Simulation summary

C4H12F4O2Se2Sn2 (No. 2), at a pressure of 1 GPa; HSE06+D3(BJ); CBM effective mass 1.44 m_0